First-principles data

## Ga2PAs in R3m, rhombohedral, at the lattice parameters of In2PAs
r2SCAN+D4 results
remark: without LO-TO splitting
maximum zone-center phonon frequency (no LO-TO splitting): 271 cm-1